With r2SCAN+U, we obtain for KMgFe(PO4)2 (P21/c) a maximum local moment m_max of 3.94 Bohr magnetons, a saturation magnetization of 0.00 T and an E(lowest non-FM order) − E(FM) of -8 meV per magnetic atom.

With r2SCAN+U, we obtain for TiBO3 (C2/c) (remark: the magnetic order is undecided) a maximum local moment m_max of 0.75 Bohr magnetons, a saturation magnetization of 0.25 T and an E(lowest non-FM order) − E(FM) of 0.0 meV per magnetic atom.